crystal	space group	theory	result
C13H11AgClN3	P-1	HSE	calculated E_g (direct) 3.22 eV; calculated energy gap including spin-orbit interaction 3.16 eV
orthorhombic La3YCu2	Pmc21, no. 26	r²SCAN	n(Cu 3d) per atom summed over filled states 9.6; centre of gravity of the occupied Cu 3d states with respect to the Fermi energy -3.21 eV